one Ta_Ti substitutional defect at 0.2 Å depth under the TiN(100) surface by rev-vdW-DF2 -> h_Ta above the clean-surface top atomic plane -0.15 Å, off-site relaxation distance of tantalum 0.02 Å, d_min(Ta–N) 2.00 Å, d_min(Ta–Ti) 2.96 Å, AIM atomic charge q_Ta 2.02 e, Δr_max (host atoms) 0.04 Å